crystal; case; functional; remark; result
decomposition of surface-bound MoCl4 to surface-bound MoCl3 and Cl on Mo(110) with 10.7 coadsorbed NH per nm²; in-plane cell area 1.12 nm²; harmonic transition-state theory on r2SCAN+rVV10//rev-vdW-DF2; "the same calculation in rev-vdW-DF2 missed its lab check on clean surfaces' barriers; an adsorbed state may be short-lived; may be too fast, as any rise to the separated fragments isn't counted"; "log10 of the forward rate constant in s⁻¹ (200 °C) 12.5; log10 of the forward rate constant in s⁻¹ (300 °C) 12.5; log10 of the forward rate constant in s⁻¹ (400 °C) 12.5"
the reaction NH3* + O* → NH2* + OH* on Rh(100); -; harmonic transition-state theory on RPBE//rev-vdW-DF2; the barrier may be too low, as DFT didn't follow the whole path; "log10 of the forward rate constant in s⁻¹ (200 °C, per site at unit coverages) 6.7; log10 of the forward rate constant in s⁻¹ (300 °C, per site at unit coverages) 7.5; log10 of the forward rate constant in s⁻¹ (400 °C, per site at unit coverages) 8.0; log10 of the backward rate constant in s⁻¹ (300 °C, per site at unit coverages) 7.5"
the reaction Ru(dmbd)(CO)3* → Ru(dmbd)(CO)2* + CO* on Ru(0001) precovered with 10.1 H per nm²; 1.59 nm² cell, dmbd: 2,3-dimethylbutadiene; harmonic transition-state theory on rev-vdW-DF2; "this method missed its lab check on clean surfaces' barriers; a ligand is bound by another atom than usual; the search may have missed a lower arrangement of the layer; may be too fast, as any rise to the separated fragments isn't counted"; "log10 of the forward rate constant in s⁻¹ (200 °C) 11.1; log10 of the forward rate constant in s⁻¹ (300 °C) 11.5; log10 of the forward rate constant in s⁻¹ (400 °C) 11.8"
decomposition of surface-bound CH3CH2I to surface-bound C2H5 and I on Ir(111) with 7.8 coadsorbed Cl atoms per nm²; in-plane cell area 1.03 nm²; harmonic transition-state theory on optB88-vdW//rev-vdW-DF2; "the same calculation in rev-vdW-DF2 missed its lab check on clean surfaces' barriers; the barrier may be too high, as the path starts above the reactants' lowest state; the layer rearranges into a higher form than its reference, and a lower one may exist; the search may have missed a lower arrangement of the layer; a lower path, on which other bonds change too, may exist"; "log10 of the forward rate constant in s⁻¹ (200 °C) -4.4; log10 of the forward rate constant in s⁻¹ (300 °C) -1.3; log10 of the forward rate constant in s⁻¹ (400 °C) 0.8; log10 of the reaction probability per collision from the gas (300 °C, if the layer doesn't block it) -13.9"
the reaction PH3* → PH2* + H* on Mo/Si-terminated tetragonal MoSi2(110); -; harmonic transition-state theory on r2SCAN+rVV10//rev-vdW-DF2; the same calculation in rev-vdW-DF2 missed its lab check on barriers; "log10 of the forward rate constant in s⁻¹ (200 °C) 3.6; log10 of the forward rate constant in s⁻¹ (300 °C) 5.1; log10 of the forward rate constant in s⁻¹ (400 °C) 6.1; log10 of the backward rate constant in s⁻¹ (300 °C, per site at unit coverages) 6.2; log10 of the reaction probability per collision from the gas (300 °C) 0.0"
elementary step CH2CH* + * → CH2C* + H* on NiAl(100) with Al termination; -; harmonic transition-state theory on rev-vdW-DF2; this method missed its lab check on barriers; "log10 of the forward rate constant in s⁻¹ (200 °C) -0.7; log10 of the forward rate constant in s⁻¹ (300 °C) 1.8; log10 of the forward rate constant in s⁻¹ (400 °C) 3.5; log10 of the backward rate constant in s⁻¹ (300 °C, per site at unit coverages) 2.8"
Cu(dmap)2* to Cu(CH3N(CH3)CH2CH(CH2)O)(dmap)* + H* step on Al-terminated θ-CuAl2(001) at a C2H5 precoverage of 2.7 per nm²; 1.83 nm² cell, dmap: 1-dimethylamino-2-propoxide; harmonic transition-state theory on rev-vdW-DF2; "this method missed its lab check on clean surfaces' barriers; the surface itself rearranges; an adsorbed state may be short-lived; may be too fast, as any rise to the separated fragments isn't counted"; "log10 of the forward rate constant in s⁻¹ (200 °C) -1.5; log10 of the forward rate constant in s⁻¹ (300 °C) 1.1; log10 of the forward rate constant in s⁻¹ (400 °C) 2.9"
reaction Ni(iPr-amd)2* → Ni(CH3CH(CH3)NC(CH2)NCH(CH3)CH3)(iPr-amd)* + H* on Ni/Si-terminated NiSi(111) precovered with 7.8 Ni per nm²; 1.54 nm² cell, iPr-amd: N,N'-diisopropylacetamidinate; harmonic transition-state theory on r2SCAN+rVV10//rev-vdW-DF2; "the same calculation in rev-vdW-DF2 missed its lab check on clean surfaces' barriers; the surface itself rearranges; close to its periodic image, so may depend on the cell's size; may be too fast, as any rise to the separated fragments isn't counted"; "log10 of the forward rate constant in s⁻¹ (200 °C) 6.8; log10 of the forward rate constant in s⁻¹ (300 °C) 7.8; log10 of the forward rate constant in s⁻¹ (400 °C) 8.6; log10 of the reaction probability per collision from the gas (300 °C) 0.0"
Si2Cl6* dissociation to 2 SiCl3* on CoSi2(111) (Si-terminated) with a preadsorbed PF3 coverage of 1.8 nm⁻²; in-plane cell area 1.12 nm²; harmonic transition-state theory on rev-vdW-DF2; "this method missed its lab check on clean surfaces' barriers; a lower path, on which other bonds change too, may exist; only an estimate, as no saddle converged; may be too fast, as any rise to the separated fragments isn't counted"; "log10 of the forward rate constant in s⁻¹ (200 °C) -9.4; log10 of the forward rate constant in s⁻¹ (300 °C) -5.7; log10 of the forward rate constant in s⁻¹ (400 °C) -3.0; log10 of the reaction probability per collision from the gas (300 °C, if the layer doesn't block it) -17.7"
reaction Ni(CH2CHCH2)(Cp)* → Ni(CH2CHCH)(Cp)* + H* on Al-terminated Ni2Al3(10-11); -; harmonic transition-state theory on rev-vdW-DF2; "this method missed its lab check on barriers; the barrier may be too low, as DFT didn't follow the whole path"; "log10 of the forward rate constant in s⁻¹ (200 °C) 8.1; log10 of the forward rate constant in s⁻¹ (300 °C) 9.0; log10 of the forward rate constant in s⁻¹ (400 °C) 9.6; log10 of the backward rate constant in s⁻¹ (300 °C, per site at unit coverages) -12.4; log10 of the reaction probability per collision from the gas (300 °C) 0.0"